Simulation summary

## SrSiP<sub>2</sub> (No. 122)
r²SCAN results
powder d: 22.6 pm/V
largest d with pump and harmonic polarised alike: 30.9 pm/V
Miller ratio: 0.054 pm/V

## Ga<sub>2</sub>Zn<sub>2</sub>O<sub>5</sub> (No. 160)
r²SCAN results
powder d: 0.96 pm/V
largest d with pump and harmonic polarised alike: 1.37 pm/V
Miller ratio: 0.034 pm/V

## V<sub>2</sub>ZrCaO<sub>8</sub> (No. 119)
r²SCAN results
powder d: 2.99 pm/V
largest d with pump and harmonic polarised alike: 4.09 pm/V
Miller ratio: 0.077 pm/V

## InGaTe3 (Cc)
r²SCAN results
powder d: 142 pm/V
largest d with pump and harmonic polarised alike: 277 pm/V
Miller ratio: 0.223 pm/V

## Mo<sub>3</sub>Se<sub>4</sub>S<sub>2</sub> (No. 156)
r²SCAN results
powder d: 6.34 pm/V
largest d with pump and harmonic polarised alike: 10.2 pm/V
Miller ratio: 0.005 pm/V

## RhSi<sub>3</sub>P<sub>3</sub> (No. 4)
r²SCAN results
powder d: 28.4 pm/V
largest d with pump and harmonic polarised alike: 49.2 pm/V
Miller ratio: 0.010 pm/V

## ScRhTe (F-43m)
r²SCAN results
powder d: 370 pm/V
largest d with pump and harmonic polarised alike: 506 pm/V
refractive index: 3.883
Miller ratio: 0.133 pm/V

## CaCu2F8 (I422)
r²SCAN results
powder d: 0.00 pm/V
largest d with pump and harmonic polarised alike: 0.00 pm/V

## BaAg2SiSe2S2 (C2)
r²SCAN results
powder d: 7.60 pm/V
largest d with pump and harmonic polarised alike: 12.3 pm/V
Miller ratio: 0.055 pm/V

## ZnCu<sub>2</sub>SiTe<sub>2</sub>S<sub>2</sub> (No. 5)
r²SCAN results
powder d: 37.3 pm/V
largest d with pump and harmonic polarised alike: 64.4 pm/V
Miller ratio: 0.079 pm/V

## InSc<sub>3</sub>S<sub>6</sub> (No. 146)
r²SCAN results
powder d: 7.80 pm/V
largest d with pump and harmonic polarised alike: 9.58 pm/V
Miller ratio: 0.028 pm/V

## Cd<sub>2</sub>TeSe (No. 115)
r²SCAN results
powder d: 42.2 pm/V
largest d with pump and harmonic polarised alike: 57.7 pm/V
Miller ratio: 0.185 pm/V